Computed values

crystal; space group; system; functional; remark; result
CH2CH* → CH2* + CH* on Al/Sc-terminated Al3Sc(111); -; -; r²SCAN+rVV10//rev-vdW-DF2; the same calculation in rev-vdW-DF2 missed its lab check; activation energy from the adsorbed reactant 0.95 eV
H_i in a-In-Ga-Zn-O (In:Ga:Zn = 4:2:3); -; 168-atom cell, configuration 3; r²SCAN; "a learned potential made the glass; not checked against measurements; the RPA puts such levels lower in energy"; "(+1/-1) transition level below the conduction band minimum (most stable site for each charge state, hydride only for charge -1) -0.78 eV; (+1/-1) charge transition level below the conduction band minimum, between the most stable site of each charge state -0.54 eV"
Rh; Fm-3m, cubic; point defect Be(Rh); r²SCAN; the same calculation in PBEsol missed its lab check; "relaxation volume -3.7 Å³; rate of change of formation energy with (111) in-plane biaxial tensile strain 94 meV/%; ∂E_form/∂ε for [100] uniaxial loading with free lateral relaxation, tensile strain positive 25 meV/%"
gaseous BH2(AsH3); -; name: (arsine)dihydridoboron; ωB97M-V//ωB97X-D3(BJ); the neutral has a lower form; ΔE_relax (cation, neutral geometry → cation geometry) -0.24 eV
amorphous oxide of In and Zn in the atomic ratio 1:5; -; "metal with a share of the trapped electrons at an O vacancy holding one H (charge -1; with two electrons trapped on metals)"; r²SCAN ΔSCF; "not checked against measurements; a learned potential made the glass; most sites may ionize in a larger cell; most sites are probably less stable than at charge +1"; site-to-site variation (1σ) in the Zn 2p core-level shift across the 6 sites where the atom in question is Zn 0.34 eV
BN; F-43m, cubic; point defect Mn(B), most stable configuration of each charge state; HSE; "the spin is unsure; not checked against measurements"; "shift of the defect formation energy on -1.5% hydrostatic volume change, q = +1, Fermi level pinned at the valence band maximum 319 meV; shift of the defect formation energy on +1.5% hydrostatic volume change, q = +1, Fermi level pinned at the valence band maximum -310 meV; E_f(ε) − E_f(0) for charge state q = +1 with EF at the VBM, biaxial strain ε = -2% in the (001) plane, most favorable orientation 696 meV; E_f(ε) − E_f(0) for charge state q = +1 with EF at the VBM, biaxial strain ε = +2% in the (001) plane, most favorable orientation -502 meV; change in defect formation energy at -1% strain under uniaxial stress along [110] for charge state +1, most favorable orientation, Fermi level at the VBM 200 meV; change in defect formation energy at +1% strain under uniaxial stress along [110] for charge state +1, most favorable orientation, Fermi level at the VBM -127 meV"
amorphous oxide of In and Ga in the atomic ratio 1:1; -; "In atom (bonded to 5 O and 1 H; to 6 O without the defect; 2.09 Å from the defect) at an O vacancy holding one H (charge -1; as H on metal; the missing O was bonded to 1 In and 2 Ga; nearest metals In at 1.5 Å, Ga at 1.7 Å, Ga at 2.7 Å, Ga at 3.5 Å and In at 3.7 Å)"; r²SCAN; "such values missed their lab check, which had only other elements; a learned potential made the glass; metals trap two of the electrons, and in HSE06 such forms are almost never as stable as charge +1"; "QCC C_Q for In-115 215 MHz; asymmetry parameter η of the electric field gradient tensor 0.55"
gas-phase oxidative addition Ru(Me-amd)2(CO) + NH3 → RuH(Me-amd)2(NH2)(CO); -; Me-amd: N,N'-dimethylacetamidinate; PW6B95-D3(BJ)//ωB97X-D3(BJ); "the same calculation in ωB97M-V missed its lab check on transition metals' reaction enthalpies; a species has a lower, rearranged form"; ΔH of reaction at 298 K 72.0 kJ/mol
gas-phase reaction Ru(tmm)(CO)2 + SiH3NHSiH3 → RuH(N(SiH3)2)(tmm)(CO)2; -; "second reactant: a molecular model of an imide bridge; surface modeled: silicon nitride; tmm: trimethylenemethane"; r²SCAN-D4//ωB97X-D3(BJ); "not checked against measurements; the saddle lies below the product"; activation enthalpy at 298 K relative to the separated reactants on the singlet surface 53.0 kJ/mol
CH3NH2(ads) → CH2NH2(ads) + H(ads) on the Cu(111) surface; -; -; RPBE//rev-vdW-DF2; -; "activation energy from the adsorbed reactant 1.52 eV; ETS relative to the gas-phase reactant 1.32 eV"
YCBr; C2/m; r2SCAN structure, axes b < a < c; LAK + Boltzmann transport with a constant mean free path; "the same calculation in r2SCAN missed its lab check; without dispersion, so weakly bound layers or chains may lie too far apart; so anisotropic that a polycrystal's value can lie far from the mean; numerically unsure, as it hardly conducts in one direction"; 295 K ordinary Hall coeff. (low field, avg. over directions, − for electrons, + for holes) -5.51 ×10⁻¹⁰ m³/C
polar orthorhombic (Pca21) ZrO2 with Ge on 6.25% of the cation sites; -; uniform switching with polar-spacer interchange, (001) film, ε_biax = +2%, one quasirandom Zr30Ge2O64 cell; r²SCAN+rVV10; not checked against measurements; "E_reversed − E_initial (dopants fixed in place) 0.0 meV per formula unit; ½ΔP on switching, c-axis component 34.4 μC/cm2"
CF3CH2CF3⁺ → H⁺ + CF3CHCF3 in the gas phase; -; parent molecule: 1,1,1,3,3,3-hexafluoropropane; ωB97M-V//ωB97X-D3(BJ); not checked against measurements; dissociation energy at 0 K 5.31 eV
amorphous oxide of Ga and Zn in the atomic ratio 1:2; -; "O atom (bonded to 2 Ga and 1 Zn; to 3 Ga without the defect; 2.83 Å from the defect) at an O vacancy holding one H (charge +1; as H on metal; the missing O was bonded to 2 Ga and 2 Zn; nearest metals Ga at 1.7 Å, Zn at 2.5 Å, Zn at 2.7 Å, Zn at 3.4 Å and Ga at 3.6 Å)"; HSE06 on r²SCAN geometries; "such values missed their lab check; a learned potential made the glass; includes a lasting rearrangement of the glass"; ¹⁷O QCC (C_Q) 5.33 MHz
lone V atom on a free-standing graphene membrane with a divacancy, 4 of its perimeter carbon atoms being replaced by O; -; at its adsorption site; r²SCAN+rVV10; -; "electrons lost by V according to Bader charge analysis 1.11 e; shortest V-O distance 1.99 Å"
gas-phase ion-pair formation e⁻ + SnH3(OMe) → SnH2(OMe)⁺ + H⁻ + e⁻; -; -; B2GP-PLYP-D3(BJ)//ωB97X-D3(BJ); not checked against measurements; 0 K thermochemical threshold energy 9.80 eV